Formula	Symmetry	Method	Remark	Result
Sr2Ir2AlSi	P4mm, tetragonal	PBEsol	-	electronic DOS in a window of about ±0.4 eV centered on the Fermi energy 0.482 states/eV per atom
Nb2TiMo2	I4/mmm	r2SCAN	-	V/N 16.7 Å³/atom
Zr4AgIn	P2/m	HSE06	-	electronic DOS in a window of about ±0.4 eV centered on the Fermi energy 0.630 states/eV per atom
TaTiRu10	Imm2, orthorhombic	r²SCAN+D3(BJ)-ATM+SOC	doubtful: it includes the strain energy of another functional's geometry	ΔE_mix vs. P-62m TaRu5 and P-62m TiRu5 2.716 meV/atom